In-Ga-Zn oxide (amorphous, 1:1:4 metal atomic ratio), In atom (bonded to 5 O; 3.03 Å from the defect) at an O vacancy holding one H (charge +1; as H on metal; the missing O was bonded to 1 In and 2 Zn; nearest metals Zn at 1.7 Å, Zn at 1.7 Å, Zn at 2.8 Å, In at 3.0 Å and In at 3.3 Å) by DFT-r2SCAN (remark: such values missed their lab check, which had only other elements; a learned potential made the glass; includes a lasting rearrangement of the glass) => ¹¹⁵In NQCC (C_Q) 229 MHz, quadrupole asymmetry parameter η 0.26
amorphous In-Ga oxide (In:Ga = 2:1), In atom (bonded to 7 O at 2.08 to 2.38 Å), defect-free, quenched sample 8 by HSE06 on r2SCAN geometries (remark: such values missed their lab check, which had only other elements; a learned potential made the glass) => ¹¹⁵In NQCC (C_Q) -266 MHz
a-In-Ga-O (cation ratio In:Ga = 3:1), In atom (bonded to 6 O; 3.66 Å from the defect) at interstitial H (charge -1; as H on metal; nearest metals In at 1.8 Å, In at 2.0 Å, Ga at 2.9 Å, In at 3.1 Å and In at 3.3 Å) by LAK on r2SCAN geometries (remark: such values missed their lab check, which had only other elements; a learned potential made the glass; usually not the lowest form at this charge) => ¹¹⁵In NQCC (C_Q) 237 MHz
In-Ga-Zn oxide (amorphous, 3:1:1 metal atomic ratio), In atom (bonded to 4 O; to 5 O without the defect; 2.50 Å from the defect) at an O vacancy (charge +2; the missing O was bonded to 4 In; nearest metals In at 2.2 Å, In at 2.5 Å, In at 2.6 Å, In at 2.7 Å and In at 3.1 Å) by LAK on r2SCAN geometries (remark: such values missed their lab check, which had only other elements; a learned potential made the glass) => ¹¹⁵In NQCC (C_Q) 306 MHz
amorphous In-Ga-Zn oxide (In:Ga:Zn = 1:2:1), In atom (bonded to 6 O; 3.96 Å from the defect) at an O vacancy with one H 3.9 Å away (charge -1; as H on metal; the missing O was bonded to 1 In and 2 Ga; the metals nearest to the vacant site are In at 1.4 Å, Ga at 1.7 Å, Zn at 2.2 Å, Ga at 2.8 Å and Zn at 3.6 Å) by LAK on r2SCAN geometries (remark: such values missed their lab check, which had only other elements; a learned potential made the glass; metals trap two of the electrons, and in HSE06 such forms are almost never as stable as charge +1) => ¹¹⁵In NQCC (C_Q) -147 MHz
In-Ga-Zn oxide (amorphous, 5:1:3 metal atomic ratio), In atom (bonded to 6 O; 2.60 Å from the defect) at interstitial H (charge +1; as a hydroxyl; nearest metals Zn at 2.4 Å, Zn at 2.5 Å, Zn at 2.5 Å, In at 2.6 Å and In at 2.7 Å) by HSE06 on r2SCAN geometries (remark: such values missed their lab check, which had only other elements; a learned potential made the glass; the structure isn't a minimum in HSE06; includes a lasting rearrangement of the glass) => ¹¹⁵In NQCC (C_Q) -183 MHz
In-Ga-Zn oxide (amorphous, 1:1:2 metal atomic ratio), In atom (bonded to 5 O; 3.88 Å from the defect) at an O vacancy holding one H (charge -1; as H on metal; the missing O was bonded to 1 In, 1 Ga and 1 Zn; nearest metals Ga at 1.7 Å, In at 2.2 Å, Zn at 2.4 Å, Zn at 3.1 Å and Zn at 3.2 Å) by HSE06 on r2SCAN geometries (remark: such values missed their lab check, which had only other elements; a learned potential made the glass; it may ionize in a larger cell; metals trap two of the electrons, and in HSE06 such forms are almost never as stable as charge +1) => ¹¹⁵In NQCC (C_Q) 240 MHz
a-In-Zn-O (cation ratio In:Zn = 5:1), In atom (with a share of the trapped electrons; neighbours O at 2.12, 2.15 and 2.18 Å; nearest metal Zn at 2.76 Å; 1.23 Å from the defect) at an O vacancy (charge 0; the missing O was bonded to 2 In and 1 Zn; nearest metals In at 1.2 Å, In at 2.1 Å, Zn at 2.2 Å, Zn at 3.1 Å and In at 3.4 Å) by HSE06 on r2SCAN geometries (remark: such values missed their lab check, which had only other elements; a learned potential made the glass) => ¹¹⁵In NQCC (C_Q) 206 MHz, quadrupole asymmetry parameter η 0.07
a-In-Zn-O (cation ratio In:Zn = 2:1), In atom (bonded to 6 O at 2.06 to 2.33 Å) (the lower in coupling of 2 such), melt-quench model no. 6, without defects by DFT-r2SCAN (remark: such values missed their lab check, which had only other elements; a learned potential made the glass) => ¹¹⁵In NQCC (C_Q) -237 MHz, quadrupole asymmetry parameter η 0.77
amorphous In-Ga-Zn oxide (In:Ga:Zn = 10:1:1), In atom (bonded to 6 O at 2.13 to 2.30 Å), defect-free, quenched sample 7 by HSE06 on r2SCAN geometries (remark: such values missed their lab check, which had only other elements; a learned potential made the glass) => ¹¹⁵In NQCC (C_Q) 221 MHz
amorphous In-Zn oxide (In:Zn = 1:3), In atom (bonded to 5 O; 3.80 Å from the defect) at an O vacancy with one H 3.5 Å away (charge -1; as H on metal; the missing O was bonded to 1 In and 3 Zn; the metals nearest to the vacant site are Zn at 1.5 Å, Zn at 2.0 Å, Zn at 2.1 Å, In at 2.1 Å and In at 3.5 Å) by DFT-r2SCAN (remark: such values missed their lab check, which had only other elements; a learned potential made the glass; it may ionize in a larger cell; metals trap two of the electrons, and in HSE06 such forms are almost never as stable as charge +1) => ¹¹⁵In NQCC (C_Q) 228 MHz, quadrupole asymmetry parameter η 0.89
a-In-Ga-O (cation ratio In:Ga = 1:2), In atom (neighbours O at 2.05, 2.11, 2.18 and 2.23 Å; H at 1.71 Å; nearest metal Ga at 3.21 Å; 1.71 Å from the defect) at an O vacancy holding one H (charge -1; as H on metal; the missing O was bonded to 2 In and 1 Ga; nearest metals In at 1.6 Å, Ga at 1.8 Å, In at 2.5 Å, Ga at 3.1 Å and Ga at 3.3 Å) by HSE06 on r2SCAN geometries (remark: such values missed their lab check, which had only other elements; a learned potential made the glass; metals trap two of the electrons, and in HSE06 such forms are almost never as stable as charge +1) => ¹¹⁵In NQCC (C_Q) -375 MHz, quadrupole asymmetry parameter η 0.31
In-Ga-Zn oxide (amorphous, 4:1:1 metal atomic ratio), In atom (bonded to 6 O at 2.15 to 2.24 Å), melt-quench model no. 6, without defects by DFT-r2SCAN (remark: such values missed their lab check, which had only other elements; a learned potential made the glass) => ¹¹⁵In NQCC (C_Q) 73 MHz, quadrupole asymmetry parameter η 0.83
a-In-Ga-O (cation ratio In:Ga = 1:1), In atom (bonded to 6 O; 2.60 Å from the defect) at interstitial H (charge -1; as a hydroxyl; nearest metals Ga at 2.3 Å, Ga at 2.6 Å, In at 2.6 Å, In at 2.9 Å and Ga at 3.1 Å) by DFT-r2SCAN (remark: such values missed their lab check, which had only other elements; a learned potential made the glass; metals trap two of the electrons, and in HSE06 such forms are almost never as stable as charge +1; includes a lasting rearrangement of the glass) => ¹¹⁵In NQCC (C_Q) 266 MHz, quadrupole asymmetry parameter η 0.29
amorphous In-Ga-Zn oxide (In:Ga:Zn = 2:1:3), In atom (neighbours O at 2.05, 2.11, 2.13, 2.18 and 2.23 Å; nearest metal Zn at 3.22 Å; 2.33 Å from the defect) at an O vacancy (charge +2; the missing O was bonded to 3 In and 1 Ga; nearest metals In at 2.2 Å, In at 2.3 Å, In at 2.5 Å, Ga at 2.6 Å and Ga at 3.1 Å) by DFT-r2SCAN (remark: such values missed their lab check, which had only other elements; a learned potential made the glass) => ¹¹⁵In NQCC (C_Q) 188 MHz, quadrupole asymmetry parameter η 0.35
reduced-density amorphous InGaZnO4 (ρ = 5.24 g cm⁻³), In atom (bonded to 4 O and 1 H; to 5 O without the defect; 2.09 Å from the defect) at an O vacancy with one H 3.7 Å away (charge -1; as H on metal; the missing O was bonded to 1 In and 2 Zn; the metals nearest to the vacant site are In at 1.7 Å, Zn at 1.8 Å, Zn at 1.9 Å, Zn at 2.5 Å and Zn at 3.2 Å) by LAK on r2SCAN geometries (remark: such values missed their lab check, which had only other elements; a learned potential made the glass; metals trap two of the electrons, and in HSE06 such forms are almost never as stable as charge +1) => ¹¹⁵In NQCC (C_Q) -223 MHz
In-Ga-Zn oxide (amorphous, 5:1:6 metal atomic ratio), In atom (bonded to 5 O; 3.09 Å from the defect) at interstitial H (charge +1; as a hydroxyl; nearest metals Ga at 2.4 Å, In at 2.6 Å, Zn at 2.9 Å, In at 3.1 Å and In at 3.2 Å) by DFT-r2SCAN (remark: such values missed their lab check, which had only other elements; a learned potential made the glass) => ¹¹⁵In NQCC (C_Q) 213 MHz, quadrupole asymmetry parameter η 0.56
amorphous In-Zn oxide (In:Zn = 1:2), In atom (bonded to 6 O; 2.85 Å from the defect) at interstitial H (charge -1; as H on metal; nearest metals In at 1.9 Å, In at 2.0 Å, Zn at 2.8 Å, In at 2.9 Å and Zn at 3.1 Å) by HSE06 on r2SCAN geometries (remark: such values missed their lab check, which had only other elements; a learned potential made the glass; usually not the lowest form at this charge; the sign means little, as η is near 1) => ¹¹⁵In NQCC (C_Q) 371 MHz
In-Ga-Zn oxide (amorphous, 3:2:1 metal atomic ratio), In atom (bonded to 6 O at 2.07 to 2.51 Å), melt-quench model no. 4, without defects by HSE06 on r2SCAN geometries (remark: such values missed their lab check, which had only other elements; a learned potential made the glass) => ¹¹⁵In NQCC (C_Q) -340 MHz
a-In-Zn-O (cation ratio In:Zn = 1:1), In atom (bonded to 6 O; 3.91 Å from the defect) at an O vacancy with one H 2.3 Å away (charge -1; as H on metal; the missing O was bonded to 1 In and 3 Zn; the metals nearest to the vacant site are In at 1.9 Å, Zn at 2.0 Å, Zn at 2.2 Å, Zn at 2.2 Å and In at 3.0 Å) by LAK on r2SCAN geometries (remark: such values missed their lab check, which had only other elements; a learned potential made the glass; it may ionize in a larger cell; metals trap two of the electrons, and in HSE06 such forms are almost never as stable as charge +1) => ¹¹⁵In NQCC (C_Q) 164 MHz
amorphous In-Ga-Zn oxide (In:Ga:Zn = 2:1:2), In atom (bonded to 5 O; 3.98 Å from the defect) at an O vacancy holding two H (charge 0; as two H on metals; the missing O was bonded to 1 In, 1 Ga and 1 Zn; nearest metals Ga at 1.7 Å, Zn at 2.1 Å, In at 2.2 Å, Zn at 3.4 Å and Ga at 3.5 Å) by DFT-r2SCAN (remark: such values missed their lab check, which had only other elements; a learned potential made the glass) => ¹¹⁵In NQCC (C_Q) 213 MHz, quadrupole asymmetry parameter η 0.14
In-Ga-Zn oxide (amorphous, 4:2:3 metal atomic ratio), In atom (with a share of the trapped electrons; neighbours O at 2.21, 2.25, 2.25 and 2.35 Å; nearest metal In at 2.86 Å; 1.75 Å from the defect) at an O vacancy (charge 0; the missing O was bonded to 2 In and 1 Zn; nearest metals In at 1.8 Å, Zn at 2.0 Å, In at 2.1 Å, In at 3.5 Å and Ga at 3.5 Å) by HSE06 on r2SCAN geometries (remark: such values missed their lab check, which had only other elements; a learned potential made the glass; the sign means little, as η is near 1) => ¹¹⁵In NQCC (C_Q) -210 MHz, quadrupole asymmetry parameter η 0.95
a-In-Zn-O (cation ratio In:Zn = 1:5), In atom (bonded to 5 O; to 4 O without the defect; 3.72 Å from the defect) at an O vacancy holding one H (charge -1; as H on metal; the missing O was bonded to 2 In and 2 Zn; nearest metals Zn at 1.8 Å, In at 2.3 Å, In at 2.4 Å, Zn at 2.7 Å and Zn at 3.6 Å) by HSE06 on r2SCAN geometries (remark: such values missed their lab check, which had only other elements; a learned potential made the glass; it may ionize in a larger cell; metals trap two of the electrons, and in HSE06 such forms are almost never as stable as charge +1) => ¹¹⁵In NQCC (C_Q) -244 MHz
a-In-Ga-O (cation ratio In:Ga = 1:5), In atom (bonded to 6 O; 2.94 Å from the defect) at interstitial H (charge +1; as a hydroxyl; nearest metals Ga at 2.3 Å, In at 2.6 Å, Ga at 2.7 Å, In at 2.9 Å and In at 2.9 Å) by LAK on r2SCAN geometries (remark: such values missed their lab check, which had only other elements; a learned potential made the glass) => ¹¹⁵In NQCC (C_Q) 338 MHz